La12Ni6Pb (Im-3), (110) surface, no spin / r2SCAN meta-GGA / surface energy: 0.84 J m-2